Computed values

When a Ruddlesden-Popper Sr4Ti3O10 supercell (2 f.u.) containing 1 La on the Sr sublattice and 1 Sc on the Ti sublattice (most favorable arrangement found, P1 symmetry, no external stress) is calculated with r2SCAN+rVV10 (remark: not checked against measurements; the Ruddlesden-Popper cell can't hold tilts that may lower it), the mean bond length of Sc is 2.061 Å, the shortest bond of Sc is 2.048 Å, the effective coordination number of Sc is 6, the largest displacement of Sc from its ideal site is 0.04 Å and the largest displacement of O from its ideal site is 0.44 Å.